Calculated properties

Q: What does r²SCAN+rVV10 give for Fm-3m Co2FeAl(110) covered by P2_13 PtAl(110), lattice match 2?
A: The ideal work of separation is 3.57 J m⁻², the shortest interatomic distance across the interface is 2.40 Å and the contact potential difference Φ(PtAl) − Φ(Co2FeAl) is 0.0339 eV.

Task: estimate the r²SCAN+rVV10 result for P-4m2 Ga2AsP(100) [zincblende (110)] covered by P-3m1 Sb2Te(0001), lattice match 2 (remark: this method failed a lab check: work of separation).
Answer: ideal work of separation 0.446 J m⁻²

Task: estimate the r²SCAN+rVV10 result for P6/mmm yttrium disilicide (10-11) covered by Pm-3n Nb3Au(100).
Answer: ideal work of separation 3.06 J m⁻², shortest interatomic distance across the interface 2.45 Å and contact potential difference Φ(Nb3Au) − Φ(YSi2) -0.223 eV

Q: What does r²SCAN+rVV10 give for I4/mmm Rb2HgO2(001) on I4/mcm TlInSe2(211)?
A: The ideal work of separation is 0.448 J m⁻², the shortest interatomic distance across the interface is 2.08 Å and the dipole-induced potential shift at the interface is -2.27 eV.

Q: What does r²SCAN+rVV10 give for bilayer AlO(OH)?
A: The W_sep is 0.936 J m⁻², the interlayer shear force constant per unit area is 151 GPa/nm and the vertical gap between the layers' outermost atomic centres is 0.522 Å.

Q: What does r²SCAN+rVV10 give for P4/nmm bismuth oxyiodide (001) covered by Pnma antimony selenide (100)?
A: The ideal work of separation is 0.212 J m⁻², the shortest interatomic distance across the interface is 3.73 Å and the dipole-induced potential shift at the interface is -0.0423 eV.

Q: What does r²SCAN+rVV10 give for P6_3mc magnesium telluride (10-10) covered by Im-3m tungsten(111) (remark: this method failed a lab check: work of separation)?
A: The ideal work of separation is 1.91 J m⁻².

Q: What does r²SCAN+rVV10 give for I-42m Cu2CdSiTe4(110) covered by R-3m LiPb(11-20) (remark: this method failed a lab check: work of separation)?
A: The ideal work of separation is 0.775 J m⁻².